## Br$_4$KSc (P$\bar{1}$)
r2SCAN meta-GGA results
atomic volume: 33.3 Å3/atom

## BRh$_6$Y$_2$ (Fm$\bar{3}$m)
DFT (PBE) results
atomic volume: 15.4 Å3/atom

## cesium hexafluorogermanate (Fm$\bar{3}$m)
r2SCAN meta-GGA results
theoretical density: 4.14 g cm⁻³
cohesive energy: 4.19 eV atom⁻¹
expt.: density 4.1 g/cm³ (I1_1)

## ClNdTe (Pnma)
DFT (PBE) results
remark: 4f moments left out
net magnetic moment μ: 0.00 μB/atom

## KClO2 (Cmcm)
HSE06 hybrid DFT results
calculated direct band gap: 4.73 eV

## ordered In$_{0.75}$Ga$_{0.25}$Br (Pmma)
r2SCAN+rVV10 results
net magnetic moment μ: 0.00 μB/atom

## GdRu3Si2 (P6/mmm)
r2SCAN meta-GGA results
largest atom-resolved magnetic moment: 7.15 Bohr magnetons
volume magnetization μ$_{0M}$: 0.72 T
Fermi-level spin polarization magnitude: 27 %
energy of the lowest non-ferromagnetic order relative to the ferromagnetic state: 62 meV per magnetic atom

## double perovskite barium ytterbium niobate
HSE06 hybrid DFT results
calculated energy band gap: 4.51 eV

## Ba$_4$Co$_2$O$_{11}$Ti$_2$ (I4/mmm)
r2SCAN meta-GGA results
net magnetic moment μ: 0.00 μB/atom

## Tl$_3$Y$_5$ (P6$_3$/mcm)
r2SCAN meta-GGA results
theoretical density: 7.49 g cm⁻³
ΔE vs. competing phases: 10 meV/atom
cohesive energy: 3.82 eV atom⁻¹
DOS at the Fermi level: 1.08 per eV per atom

## CoGa$_8$W (Pm$\bar{3}$m)
r2SCAN meta-GGA results
net magnetic moment μ: 0.00 μB/atom

## Co$_2$S$_4$Zn (C2/m)
r2SCAN meta-GGA results
enthalpy of formation: -0.49 eV atom⁻¹

## LiMg$_2$NTe (P4/mmm)
DFT (PBE) results
enthalpy of formation: -0.75 eV atom⁻¹

## LiFe2O2N (Cmc21)
DFT (PBE) results
calculated direct band gap: 0.84 eV

## CuHgI$_4$K (I$\bar{4}$)
r2SCAN+rVV10 results
atomic volume: 36.8 Å3/atom

## Fe$_5$Ge$_2$Te$_2$ (P$\bar{3}$m1)
r2SCAN meta-GGA results
remark: the magnetic order is undecided
net magnetic moment μ: 1.27 μB/atom

## BiCs$_2$F$_6$Rb (R3)
r2SCAN meta-GGA results
theoretical density: 4.58 g cm⁻³
cohesive energy: 3.79 eV atom⁻¹

## BrSTi (Pmmn)
r2SCAN+rVV10 results
largest atom-resolved magnetic moment: 0.52 Bohr magnetons
volume magnetization μ$_{0M}$: 0.00 T
Fermi-level spin polarization magnitude: 0.0 %
energy of the lowest non-ferromagnetic order relative to the ferromagnetic state: -12 meV per magnetic atom

## ordered CsCd$_{0.5}$Zn$_{0.5}$As (P$\bar{6}$m2)
HSEsol results
calculated energy band gap: 0.37 eV

## LiSr2NI2 (P-3m1)
HSE06 hybrid DFT results
calculated energy band gap: 3.03 eV

## Li4Sn5Bi3 (R3m)
r2SCAN meta-GGA results
net magnetic moment μ: 0.00 μB/atom

## BrIrSe (P$\bar{3}$)
r2SCAN+D4 results
atomic volume: 22.2 Å3/atom

## CuInTe2 (Pna21)
DFT (PBE) results
net magnetic moment μ: 0.00 μB/atom

## Pb3SiO5 (P21)
DFT (PBE) results
theoretical density: 7.73 g cm⁻³
ΔE vs. competing phases: 10 meV/atom
cohesive energy: 4.91 eV atom⁻¹